DFT results

Formula, Symmetry, System, Method, Remark, Result
In4Ga4As5Sb3, Amm2, "Te substituting for Sb (site 2 of 2), 1 in 6", GGA-PBEsol, doubtful, ΔE_sub -0.1 eV
Ca2PtP, Amm2, "(010) facet, film thickness 8.6 Å", SevenNet-l3i5 (machine-learned potential), -, E_surf 0.7 J/m^2
Ca3Ag2Al7, R-3m, "Pd replacing Ag, 1 of 8 replaced", GGA-PBEsol, -, electronic density of states near the Fermi level (within about 0.4 eV) 0.403 states/eV per atom
TiAl3-type Pd3In, I4/mmm, "Zr substituting for In, 1 in 8", HSE06 hybrid DFT, -, electronic density of states near the Fermi level (within about 0.4 eV) 0.276 states/eV per atom